a-SiO2 terminated by OH at an areal density of 4.1 nm⁻², band of the bend of OH bonded to Si (mixed with the Si-O stretch of OH bonded to Si; one mode per cell) at the reacting site before the step O-H* + (O)2HfCl2* → (O)3HfCl* + HCl (earlier: HfCl4 binds at O-H and loses Cl as HCl, then the grafted group loses Cl as HCl to another O-H), 1.5 nm² cell
functional: PBEsol
remark: such values missed their lab check in r2SCAN+rVV10; one small patch, and a learned potential made the glass
harmonic wavenumber: 887 cm-1

diamond cubic Si (Fd-3m, cubic), substitutional Sn dopant paired with a substitutional N dopant, charge -1, Cs but nearly C3v symmetry, local vibrational mode: the 2nd highest of 2
functional: r2SCAN
harmonic wavenumber: 656 cm-1
harmonic wavenumber (64-site cell, one k-point): 627 cm-1
harmonic wavenumber (¹⁵N in place of ¹⁴N at the defect's N): 639 cm-1
harmonic wavenumber (³⁰Si in place of ²⁸Si at a Si 1.84 Å from the defect's N): 654 cm-1